Ti3V2WP6O24 [R3] / r²SCAN+U (remark: the magnetic order is undecided) / magnetic moment: 0.1 μB per atom